gaseous Rh(Me-amd)(CO)2, Me-amd: N,N'-dimethylacetamidinato
functional: PBE0-D3(BJ)
permanent dipole moment: 3.95 D
ε_HOMO: -5.96 eV
computed HOMO/LUMO gap, ΔEH-L: 4.67 eV
ZPVE: 390.3 kJ mol⁻¹
standard molar entropy S°_m(298 K): 491 J/(mol K)
calculated harmonic wavenumber of the strongest IR absorption band: 2095 cm-1

gas-phase reaction Ga(OtBu)3 + NH3 → Ga(NH2)(OtBu)2 + tBuOH
functional: ωB97M(2)//PBE0-D3(BJ)
remark: not checked against measurements; the saddle lies below the separated products; the reactants first form a complex; the barrier from the reactants' complex may be much higher
single-step enthalpy barrier at 298 K from separated reactants: -18.3 kJ mol⁻¹

reaction Rh(acac)(CO)2(g) + Al(CH3)3(g) → RhAl(s) + CH3CCC(CH3)O(g) + C2H2(g) + 3 CO(g) + 4 H2(g), acac: acetylacetonate
functional: rev-vdW-DF2
remark: this method missed its lab check, putting depositions too far uphill
electronic energy of reaction: 6.34 eV
Gibbs free energy of reaction at 200 °C and 1 bar partial pressure of each gas: 0.96 eV
Gibbs free energy of reaction at 300 °C and 1 bar partial pressure of each gas: 0.04 eV
Gibbs free energy of reaction at 400 °C and 1 bar partial pressure of each gas: -0.89 eV

a-Si3N4 with an areal density of 4.3 per nm² for NH2 and 4.3 per nm² for NH, (diethylamino)trimethylsilane adsorbed, 1.16 nm² periodic slab, gas held at 10 Pa
functional: transition-state theory on optB88-vdW//r²SCAN+rVV10
remark: not checked against measurements; one patch of a glass that a learned potential made; the slab has a lower form
base-10 logarithm of the equilibrium fractional coverage of the intact adsorbate at 250 °C, without reactions: -5.3

diamond (carbon), oxygen–vacancy complex (OC–VC), charge -1, spin 3/2, about Cs symmetry, nucleus: O with 2 C at 1.42 Å, part of the defect, 2.05 Å from the atom with the most spin
functional: HSE
remark: the ground state is unsure
isotropic part of the ¹⁷O hyperfine tensor: -53.2 MHz
electron–nuclear dipolar coupling constant T for ¹⁷O (A∥ = A_iso + 2T): -6.64 MHz
¹⁷O quadrupole coupling constant: -12.1 MHz
electric field gradient asymmetry parameter: 0.78
N↑ − N↓ in the atom's Voronoi cell: 0.134 electrons
spin-up minus spin-down s occupation in the atom's PAW sphere: 0.017 electrons

zinc-blende GaAs in F-43m, Na migration by the interstitial mechanism, path: the lowest for long-range travel, charge +1
functional: GGA-PBEsol
remark: the same calculation in r2SCAN missed its lab check
activation volume for migration (positive when the barrier increases with pressure): 5.2 Å³
strain derivative of the migration barrier for biaxial strain in the (001) plane (tensile positive): -25 meV/%
min. dE_m/dε over orientations (uniaxial stress ∥ [110], tensile ε > 0): -39 meV/%
highest change in migration barrier per unit tensile strain over all orientations, uniaxial stress along [110]: 15 meV/%

amorphous HfO2 with 6.7 OH per nm², carrying the product of O-H* + Ru(EtCp)2 → O-Ru(EtCp)* + EtCpH, reaction Ru(EtCp)* + H2 → RuH* + EtCpH, 1.19 nm² cell
functional: optB88-vdW//r²SCAN+rVV10
remark: not checked against measurements; one patch of a glass that a learned potential made; other bonds change too
reaction energy between isolated reactants and isolated products: 2.52 eV

perovskite CaTiO3 with 7 Zr for Ti in 8 formula units, one quasi-random cell, stress-free, space group P-1, pseudocubic axes a ≤ b ≤ c, single domain at 0 K and fixed strain
functional: GGA-PBEsol
remark: the same calculation in r2SCAN+rVV10 missed its lab check; a very soft mode makes the permittivity uncertain along one axis; r2SCAN+rVV10 overestimates undoped CaTiO3's permittivity
avg. static dielectric constant κ: 71.9
static εr (E ∥ a): 107
εb(0): 53.8
static relative permittivity along the c axis: 54.5

diamond cubic Si in Fd-3m, Mg on Si's site, charge -1, spin 1/2, about C3v symmetry, nucleus: Si with 4 Si at 2.35 to 2.36 Å, 5.77 Å from the atom with the most spin, mean of 3 alike
functional: PBEsol on HSE06 geometries
remark: the isotropic part lacks core polarization
²⁹Si isotropic hyperfine coupling constant: -9.32 MHz
anisotropic part b of the silicon-29 hyperfine interaction (where A∥ = a + 2b): -1.97 MHz

bare Ru(0001) versus amorphous Al2O3 with 7.2 F per nm², initial uptake of RuO4 with no inhibitor, at 10 Pa precursor
functional: transition-state theory on rev-vdW-DF2//r²SCAN+rVV10 (no better than guessing on published processes)
remark: this method missed its lab check on sticking probabilities; first steps on ideal surfaces, not a film's selectivity; one patch of a glass that a learned potential made; the limits are for a further step that takes 1 s or no time; the slab has a lower form; this approach missed its lab check on selectivity; uptake on Ru(0001) may be too high
lower limit of log10 of the uptake rate on Ru(0001) over that on fluorinated Al2O3 (150 °C): 8.7
lower limit of log10 of the uptake rate on Ru(0001) over that on fluorinated Al2O3 (250 °C): 7.8
lower limit of log10 of the uptake rate on Ru(0001) over that on fluorinated Al2O3 (350 °C): 7.2
upper limit of log10 of the uptake rate on Ru(0001) over that on fluorinated Al2O3 (150 °C): 18.3
upper limit of log10 of the uptake rate on Ru(0001) over that on fluorinated Al2O3 (250 °C): 18.0
upper limit of log10 of the uptake rate on Ru(0001) over that on fluorinated Al2O3 (350 °C): 17.8

indium mononitride (InN) in P6_3mc, c-type threading dislocation, b = [0001], line direction [0001], lowest-energy core found, dislocation dipole with 20 Å core separation
functional: HSE06 on r²SCAN geometries
remark: this method missed its lab check; the cell has little or no gap, so it may not be converged
energy of the highest occupied state above the bulk valence band maximum, for a bulk band gap of 0.68 eV: 1.17 eV
lowest unoccupied level relative to the bulk VBM (bulk band gap 0.68 eV): 1.40 eV

Ge-doped Si (Fd-3m, 7.7×10²⁰ cm⁻³, 1.56 at.% substitutional Ge), host at its undoped r2SCAN lattice constants, with an ordered array of neutral impurities
functional: r²SCAN
remark: not checked against measurements
computed band gap change due to dopant-induced lattice strain alone: 0.003 eV

t-ZrO2 (space group P42/nmc) co-doped with 3.12% Ga and 3.12% Sc on cation sites plus 1.56% compensating V_O per O site, zero pressure, one Zr30GaScO63 SQS
functional: HSE
remark: not checked against measurements
average ion-clamped dielectric constant ε∞: 4.68

otherwise H-covered 4H-SiC(0001) with bilayer steps, reaction PH2* → PH* + H* (decomposition of an adsorbed fragment; the group's H moves to a surface C atom that is two bonds from its site) at two neighbouring atoms of a step's edge (C-PH2 and bare C), 2.62 nm² cell
functional: ωB97M-V//r²SCAN+rVV10 with a CCSD(T) cluster correction
remark: r2SCAN+rVV10 missed its lab check on barriers
activation barrier from the start of the path: 0.69 eV
reverse barrier: 1.79 eV

Ru(0001)/Rh(111) interface (hcp/fcc), the lowest in energy of 3 small samples, listed from the bottom up, strained by up to 0.3%, close-packed rows parallel, with about 50% of the atoms exchanged at random between the two interfacial planes
functional: r²SCAN
remark: the mixing is imposed, and needn't be stable
areal Bader charge density of the bottom Ru: 2.5 e/nm²
net Bader charge per unit area of the upper Rh: -2.5 e/nm²

Mo in Im-3m, (310) surface, 15.9 Å slab, relaxed in the 1×1 cell, cut between atomic planes 1.00 Å apart, for the Mo atom 1.75 Å below the outermost atom
functional: r²SCAN
remark: r2SCAN probably overstates the clean faces' magnetism
outward displacement from the ideal bulk position: 0.03 Å
lateral displacement relative to the bulk-terminated position: 0.01 Å
QTAIM atomic charge: 0.02 e
d_min(Mo-Mo): 2.599 Å

bare Ir(111), surface Ir atom (bonded to 9 Ir, and to Si of the adsorbate; 0.1 Å above the adsorbate-free surface's top heavy atom) beside reacted SiMe2Cl2 (split into C2H6ClSi (on Ir) and Cl (on Ir)), coverage 0.98 per nm²
functional: RPBE ΔSCF on r²SCAN+rVV10 geometries
remark: its lab check passed, but had no case like this; other products may be lower
BE(Ir 4f7/2) relative to the Fermi edge with single-line experimental calibration: 60.48 eV
Ir 4f7/2 binding energy shift relative to the substrate peak: -0.33 eV

a-In-Ga-O (cation ratio In:Ga = 3:1), Ga atom (neighbours O at 1.82, 1.83 and 1.83 Å; H at 1.54 Å; nearest metal Ga at 2.87 Å; 1.54 Å from the defect) at an O vacancy holding two H (charge 0; as two H on metals; the missing O was bonded to 1 In and 2 Ga; nearest metals Ga at 1.9 Å, Ga at 2.0 Å, In at 2.3 Å, In at 3.2 Å and Ga at 3.2 Å)
functional: HSE06 on r²SCAN geometries
remark: such values missed their lab check; a learned potential made the glass
⁷¹Ga NMR quadrupolar coupling parameter C_Q: -12.5 MHz
quadrupolar asymmetry parameter ηQ: 0.21

methyl-terminated OSG (SiCOH) with Me/Si ≈ 0.33 (Si30C10O55H30 cell), reaction Si-O + HF → Si-F + H-O of one molecule with one Si-O bond, lowest among the bonds of this kind examined
functional: r²SCAN+rVV10
remark: this method missed its lab check on reaction energies; the glass is a bond-switching model
E(product) − E(empty glass) − E(free molecule): -0.98 eV

TiN (100), bare, reaction Ru(dmbd)(CO)3 → Ru(CO)3* + dmbd* (Ru(dmbd)(CO)3 = tricarbonyl(2,3-dimethylbutadiene)ruthenium) at a full inhibitor layer of acetylacetone (enol) (bound by Hacac → C5H7O2* + ½ H2; 3.4 per nm²), 1.78 nm² periodic slab, gas held at 10 Pa
functional: transition-state theory on rev-vdW-DF2//r²SCAN+rVV10
remark: not checked against measurements; from a constrained structure, not a true saddle; its electronic state is in doubt; with estimated vibrations
log10(k/s⁻¹) from the adsorbed state at 250 °C: -51.8

aqueous cleavage of the Si-Si bond of SiH2(OH)-SiH2PH2 (a cluster model of phosphorus-doped silicon) by F⁻, associative attack at 1 molar etchant, with 3 more water molecules included explicitly
functional: r²SCAN-D4/SMD//B3LYP-D4
remark: this method missed its lab check
Gibbs free energy of the reactant complex relative to the separated reactants at 25 °C: 13.3 kJ mol⁻¹
ΔG of TS1 for Si-F bond formation at 25 °C with respect to the separate reactants: 47.9 kJ mol⁻¹
free energy of intermediate 1 (adduct) at 25 °C with respect to the separated reactants: 31.9 kJ mol⁻¹
G(TS2) − G(separated reactants) for the Si–Si bond-breaking step at 25 °C: 49.6 kJ mol⁻¹
Gibbs energy of the 2nd intermediate with respect to the infinitely separated reactants at 25 °C (bond ruptured, new group attached to the centre): 40.0 kJ mol⁻¹
free energy of the H-transfer transition state TS3 relative to the isolated reactants at 25 °C: 33.8 kJ mol⁻¹

alpha-aluminum(III) oxide in R-3c, gold-for-aluminum substitution (AuAl), +2 charge state, 1 × 10²⁰ defects per cm³, excluding scattering by free carriers, isotropic average
functional: r²SCAN + T-matrix and Boltzmann transport
remark: this method missed its lab check on dopants that give free carriers; the defect's scattering is probably a little low; may not be converged in the phonon mesh
phonon thermal conductivity degradation (T = 300 K): 37 %
1/κ_defective − 1/κ_pristine at 300 K: 15 m K/kW

a-In-Ga-O (cation ratio In:Ga = 1:5), O atom (bonded to 3 Ga; 3.67 Å from the defect) at an O vacancy holding one H (charge -1; as H on metal; the missing O was bonded to 3 Ga; nearest metals Ga at 1.8 Å, Ga at 1.9 Å, Ga at 2.2 Å, Ga at 3.3 Å and Ga at 3.9 Å)
functional: r²SCAN
remark: such values missed their lab check; a learned potential made the glass; metals trap two of the electrons, and in HSE06 such forms are almost never as stable as charge +1
¹⁷O QCC (C_Q): 4.94 MHz
quadrupolar asymmetry parameter ηQ: 0.03

a Si dangling bond (backed by two O and one Si) with added OH near the interface of SiO2 on Si(110), 1.4 Å into the amorphous SiO2 from interface 1
functional: r²SCAN
remark: one site in one model; the site was built around H, so may be tight; a lower structure may be missing; not checked against measurements
passivation reaction energy (negative if exothermic) exchanging atoms with O2 molecules and H2 molecules (Fermi level at mid-gap of Si): -5.07 eV
energy of the passivation reaction consuming H2O and liberating 1/2 H2, for a Fermi level in the middle of the Si gap (negative values exothermic): -2.58 eV